According to r2SCAN+U, MnFe(PO₄)₂ (Pmn2₁) has a B/G ratio of 1.15, a longitudinal speed of sound of 5.62 km s⁻¹, a speed of sound (transverse waves) of 3.57 km s⁻¹, a mean acoustic wave velocity of 3.93 km s⁻¹, a T_Debye of 517 K and a minimum lattice thermal conductivity κ_min of 1.4 W/m-K.
According to DFT (r2SCAN), Pd₁₂GaBi₃ (P4/mmm) (remark: metallic, and in good metals electrons carry most of the heat) has a B/G ratio of 3.72, a longitudinal speed of sound of 4.03 km s⁻¹, a speed of sound (transverse waves) of 1.79 km s⁻¹, a mean acoustic wave velocity of 2.02 km s⁻¹, a T_Debye of 236 K and a minimum lattice thermal conductivity κ_min of 0.65 W/m-K.
According to DFT (r2SCAN), KAu4In2 (I4/mcm) (remark: metallic, and in good metals electrons carry most of the heat) has a B/G ratio of 3.19, a longitudinal speed of sound of 3.05 km s⁻¹, a speed of sound (transverse waves) of 1.43 km s⁻¹, a mean acoustic wave velocity of 1.61 km s⁻¹, a T_Debye of 169 K and a minimum lattice thermal conductivity κ_min of 0.41 W/m-K.
According to DFT (r2SCAN), Sc₂VIr₅B₂ (P4/mbm) (remark: metallic, and in good metals electrons carry most of the heat) has a B/G ratio of 2.08, a longitudinal speed of sound of 5.46 km s⁻¹, a speed of sound (transverse waves) of 2.95 km s⁻¹, a mean acoustic wave velocity of 3.30 km s⁻¹, a T_Debye of 413 K and a minimum lattice thermal conductivity κ_min of 1.1 W/m-K.